Computed values

[DFT (PBEsol)] copper ditelluride (CuTe₂) (space group Pa-3): clean-limit coherence length = 387 nm, electron–phonon coupling constant times mean square phonon energy = 69 meV², Fermi-surface variation of the superconducting energy gap Δ = 34 %, defect-free London length λL = 70 nm, electron-phonon-coupling-weighted log-average phonon energy = 9.6 meV
[hybrid DFT (HSE06)] Bi₂ZnSrNa₂ (space group R-3m): calculated Eg = 0.56 eV
[DFT (r2SCAN)] Tc₂CaSi₂ (space group I4/mmm): ΔEf = -0.49 eV/atom
[PBEsol, for the best-conducting or the mean polarisation] S-phase Al₂CuMg, wavelength: 532, thickness: 10: lowest plasmon energy for the electric field along the most conductive direction or averaged over directions = 14.42 eV
[DFT (r2SCAN)] BaHf2GeS6 (space group Pmc21): total magnetic moment per atom = 0.00 μB per atom
[DFT (r2SCAN)] Ru₂RbP₂ (space group I4/mmm): electron-phonon resistivity at 300 K = 22.7 uOhm cm
[DFT (r2SCAN)] OsMg₂CaH₈ (space group P-3m1): crystallographic density Dx = 4.12 g/cm^3, E_hull (compound itself excluded from the hull) = 14 meV per atom, cohesion energy = 3.16 eV/atom
[r2SCAN+D4] HgCuSeBr (space group Pmma): crystallographic density Dx = 6.85 g/cm^3, E_hull (compound itself excluded from the hull) = 22 meV per atom [observed: HgCuSeBr (orthorhombic): density 6.9 g/cm³ (X-ray density from lattice parameters, X-ray diffraction)]
[PBEsol, at 300 K with vibrations] Ag₅Yb (space group P6₃mc): atomic volume at room temperature with phonon contributions (PBEsol) = 19.30 Å³ per atom
[DFT (r2SCAN)] Cu₂SrO₂ (space group I4₁/amd): crystallographic density Dx = 5.61 g/cm^3, E_hull (compound itself excluded from the hull) = 22 meV per atom, cohesion energy = 4.58 eV/atom [observed: density 5.51 g/cm³ (single crystal, direct density measurement)]
[PBEsol, harmonic] SnCsIBr₂ (space group P4/mbm), element: Cs: lowest q = 0 optical phonon frequency ω calculated with PBEsol (imaginary frequencies given as negative) = 15 cm⁻¹, highest zone-centre vibrational frequency in PBEsol neglecting LO–TO splitting = 145 cm⁻¹, minimum phonon wavenumber over wave vectors that double the unit cell (DFT-PBEsol, negative when imaginary) = 13 cm⁻¹, PBEsol minimum phonon frequency ω_min (negative if imaginary, otherwise set to 0) = 0 cm⁻¹, maximum lattice vibrational frequency at the PBEsol level = 158 cm⁻¹, centroid of the PBEsol phonon density of states = 62 cm⁻¹
[DFT (r2SCAN)] Be₂AuTi₂ (space group P4/mbm): total magnetic moment per atom = 0.00 μB per atom
[the Bethe-Salpeter equation (on r2SCAN's bands)] antimony trifluoride (SbF₃) (space group Cmcm): lowest singlet exciton binding energy from the Bethe–Salpeter equation = 1.523 eV, energy of the first bright exciton relative to the lowest singlet exciton = 1218 meV, singlet–triplet energy gap ΔEST = 749.0 meV
[r2SCAN, of the electrons alone] Rb₂Te₂ (space group P-62m): Δn = 0.635, real part of the refractive index = 2.000
[r2SCAN, of the electrons alone] molybdenum trioxide (MoO₃) (space group P31c): real part of the refractive index = 2.191, Δn = 0.246 [observed: MoO3 (Pnma): refractive index 2.3]
[r2SCAN+rVV10] SrKAs (space group P4/nmm): crystallographic density Dx = 2.99 g/cm^3, E_hull (compound itself excluded from the hull) = 60 meV per atom, cohesion energy = 2.93 eV/atom
[hybrid DFT (HSE06)] BiBaK (space group Pnma): volume = 43.2 Å³ per atom
[r2SCAN+rVV10] zinc indium telluride (ZnIn₂Te₄) (space group I-42m): total magnetic moment per atom = 0.00 μB per atom
[DFT (r2SCAN)] AgLaSe₂ (space group P-42₁m): total magnetic moment per atom = 0.00 μB per atom
[DFT (r2SCAN)] Ga₂CaP₂ (space group P6₃/mmc): calculated Kane energy parameter of the lowest vertical band-to-band transition = 3.22 eV
[an independent-particle absorption spectrum (r2SCAN+rVV10, shifted to HSE06's gap)] HgNa₂O₂ (space group I4/mmm): high-frequency dielectric constant ε∞ in the independent-particle approximation = 3.84, long-wavelength birefringence in the independent-particle approximation = 0.399, independent-particle refractive index in the long-wavelength limit = 1.96, Abbe number (νd) = 17.8, spread of the absorption onset energy E_onset between polarisations = 0.20 eV, calculated absorption onset offset E_onset − Eg = 0.84 eV
[the Bethe-Salpeter equation (on r2SCAN's bands)] vanadium dioxyfluoride (VO₂F) (space group P1), gap: HSE06: lowest singlet exciton binding energy from the Bethe–Salpeter equation = 1.074 eV, energy of the first bright exciton relative to the lowest singlet exciton = 189 meV, total oscillator strength per unit volume of the lowest-energy bright exciton = 0.53 per nm³, lowest bright exciton oscillator strength for optimally polarised light = 1.6 per nm³, singlet–triplet energy gap ΔEST = 145.7 meV
[r2SCAN+rVV10] CaInSnH (space group P3m1): hole effective mass in the heaviest direction = 0.53 mₑ, splitting between the top two valence bands at the VBM = 0.00 eV, closest approach in energy of the next band to the lowest conduction band in the vicinity of the CBM = 0.60 eV, minimum energy spacing between the highest and second-highest valence bands near the band edge = 0.00 eV, averaged effective mass of the heavier carrier type (electron or hole) = 0.22 mₑ, contrast between electron and hole directions = 1.4
[r2SCAN+rVV10] Nb₂NaS₄ (space group Pmm2): ΔEf = -1.39 eV/atom
[self-consistent phonons (a learned potential corrected by r2SCAN, on DFT's structure as the potential relaxed it when warm)] AgTlSb₂Te₄ (space group R-3m), temperature: 600: degree of anharmonicity σ at 600 K from SCPH with a machine-learned potential corrected to r2SCAN, neglecting zero-point vibrations = 0.54
[r2SCAN's bands fitted to HSE06's (with spin-orbit coupling)] Mo₃Se₂S₄ (space group C2/c), temperature: 600, bands: hse06, doping: 21: HSE06+SOC band gap of the bands used (negative for band overlap) = 1.57 eV
[DFT (r2SCAN)] tetragonal tungsten bronze Nb₅LaK₂O₁₅ (space group P4/mbm): crystallographic density Dx = 4.90 g/cm^3, E_hull (compound itself excluded from the hull) = -13 meV per atom, cohesion energy = 6.50 eV/atom
[DD-r2SCANH with spin-orbit coupling] CaSnO3 (space group Pnma): excess of the smallest direct bandgap over the fundamental bandgap at the DD-r2SCANH level = 0.09 eV
[DFT (r2SCAN)] Rh₂MnMo (space group Pmma): ΔEf = -0.29 eV/atom
[isotropic Eliashberg theory in PBEsol] φ-In₂Ag: superconducting Tc within the isotropic approximation to Eliashberg theory = 1.4 K [observed: superconducting temperature 2.4 K (C16, approximate)]
[DFT (PBEsol)] CdAgBr₃ (space group R3c): crystallographic density Dx = 5.72 g/cm^3
[DFT (r2SCAN)] Cu₂SbS₄ (space group P-3m1): volume = 19.9 Å³ per atom